First-principles data

hexagonal gallium nitride (under uniaxial strain of -1% in the [11-20] direction) was studied in PBE, where its conduction-band effective mass equals 0.16 m0. As measured, unstrained GaN (P63mc) has an electron mass of 0.2 m_e.
LaGeAlTiO6 (F-43m) (in the LaSnAlTiO6 lattice) was studied in PBEsol, where its conduction-band effective mass equals 0.43 m0.
Within PBEsol, CdSn2O5 (Cmcm) (in the ZnSn2O5 lattice) is found to have a conduction-band effective mass of 0.20 m0.
W4SSe7 (P3m1) (-3% [11-20] uniaxial strain, lateral dimensions fixed) was studied in GFN1-xTB (tight binding) (remark: doubtful), where its conduction-band effective mass equals 0.61 m0.
CdMnSeTe (R3m) (under uniaxial strain of +2% in the [0001] direction) was studied in LDA (remark: not the ground state; doubtful: the gap is so narrow that the bands may be inverted), where its conduction-band effective mass equals 0.68 m0.
BaCaTi2O6 (P4/mmm) was studied in WC, where its conduction-band effective mass equals 0.55 m0.
magnesium sulfide (MgS) (P6_3mc) (ε_biax = -1.5% in the (0001) plane) was studied in r²SCAN+D4, where its conduction-band effective mass equals 0.28 m0.
Within PBE, LiAgP2Se6 (C2) is found to have a conduction-band effective mass of 0.54 m0.
iron trigallide (FeGa3) (P4_2/mnm) was studied in vdW-DF-cx (remark: doubtful), where its conduction-band effective mass equals 0.99 m0.
Within LDA, KHF2 (I4/mcm) (+0.75% uniaxial strain along [100]) is found to have a conduction-band effective mass of 0.55 m0.
InAlN2 (C2) (in the GaAlN2 lattice) was studied in PBEsol, where its conduction-band effective mass equals 0.25 m0.
MoWO4 (P-6m2) was studied in rev-vdW-DF2, where its conduction-band effective mass equals 0.65 m0.